First-principles data

* Hf2Si2O5N2 (amorphous), reaction Si-O + HBr → Si-Br + H-O of one molecule with one Si-O bond, at one 1.6 Å bond picked for a low transition state and for a low product, with the attacked Si bonded to 3 O and 1 N, and the leaving O to 1 Si and 1 Hf at an angle of 137° to the bond: r2SCAN+rVV10 (remark: a learned potential made the glass; other bonds change too; the attacked bond doesn't fully break) zero-point energy correction to the reaction energy (relative to the free gas and the empty glass) 0.16 eV
* Si on Hf's site near the interface of amorphous HfO2 on amorphous SiO2, 0.3 Å into the amorphous HfO2 from interface 2, at a site bonded to 7 O, Fermi level at the VBM of amorphous HfO2, against Si and hcp Hf: HISS (remark: one site in one model; a hybrid's energy for a metal is a doubtful reference; not checked against measurements) defect formation energy in charge state -2 14.50 eV
* non-crystalline In-Ga oxide of metal composition In:Ga = 3:1, In atom (bonded to 4 O; 3.96 Å from the defect) at an O vacancy with one H 3.2 Å away (charge -1; as H on metal; the missing O was bonded to 4 In; the metals nearest to the vacant site are In at 1.8 Å, In at 1.8 Å, In at 2.4 Å, In at 3.8 Å and In at 3.8 Å): LAK on r2SCAN geometries (remark: such values missed their lab check, which had only other elements; a learned potential made the glass; metals trap two of the electrons, and in HSE06 such forms are almost never as stable as charge +1) ¹¹⁵In NQCC (C_Q) 248 MHz
* the aqueous cleavage of the Si-H bond of Si(GeH3)3-H (a cluster model of SiGe) by water (helped by NH3), 3 further explicit waters, etchant at 1 mol/L, associative path: PBE0-D3(BJ)/SMD//B3LYP-D4 (remark: this method missed its lab check) ΔG‡ at 25 °C (maximum rise in G from the reactants or any prior minimum) 98.5 kJ mol⁻¹, log10 of the Eyring rate constant per bond (s⁻¹) at 25 °C and 1 M etchant -4.5
* hexagonal La2O3 [P-3m1], Cr on La's site, net spin 2 μB at charge +1 and 3 μB at charge 0: DD-r2SCAN (remark: such values missed their lab check) relaxation energy in charge state +1, from the equilibrium geometry of charge state 0 1.67 eV, mean number of phonons emitted (Huang–Rhys factor) on relaxing in charge state +1 from the charge 0 geometry 38, accepting-mode phonon energy ħΩ for charge state +1, along the +1/0 configuration coordinate 41 meV, relaxation energy in charge state 0, from the equilibrium geometry of charge state +1 1.72 eV, mean number of phonons emitted (Huang–Rhys factor) on relaxing in charge state 0 from the charge +1 geometry 43, accepting-mode phonon energy ħΩ for charge state 0, along the +1/0 configuration coordinate 37 meV
* monoclinic HfO2(001) hydroxylated to 7.6 bridged OH groups/nm², F atom (bonded to Hf of the surface; F-surface Hf 1.99 Å) of reacted NF3 (split into NO (with O from the slab, on O) and 3 × F (on Hf)), adsorption density 0.95 nm⁻²: r2SCAN ΔSCF on r2SCAN+rVV10 geometries (remark: not checked against measurements; other products may be lower) chemical shift ΔEb of the fluorine 1s binding energy relative to fluorine bonded to nitrogen in NF3 vapour -5.70 eV, F 1s binding-energy shift excluding final-state relaxation, relative to F bound to N in gaseous NF3 -3.89 eV, core-hole screening part of the F 1s CLS relative to F bonded to N in an isolated NF3 molecule -1.81 eV
* H transfer to the surface (SiH3Cl* → SiH2Cl* + H*) on the Si-terminated Mo3Si(110) slab with a preadsorbed I layer of 5.9 atoms nm⁻², supercell area of 1.35 nm²: harmonic transition-state theory on RPBE//rev-vdW-DF2 (remark: the layer rearranges into a higher form than its reference, and a lower one may exist; getting through the layer probably has a higher barrier; the reactant is unbound in this method, so this means little) log10 k_fwd (s⁻¹) at 200 °C -3.8, log10 k_fwd (s⁻¹) at 300 °C -1.2, log10 k_fwd (s⁻¹) at 400 °C 0.6
* monoclinic ZrO2(-111) hydroxylated to 4.5 bridged OH groups/nm², surface Zr atom (bonded to 6 O, and to N of the adsorbate; 1.5 Å below the adsorbate-free surface's top heavy atom) beside intact adsorbed HNMe2, adsorption density 0.75 nm⁻²: PBEsol ΔSCF on r2SCAN+rVV10 geometries (remark: its lab check passed, but had no case like this; its calibration, in a metal, may not carry over; less sure for a transition metal in a compound) EB(Zr 3d5/2) (adsorbate-free surface E_vac = 0, calibrated to one experimental line) 185.53 eV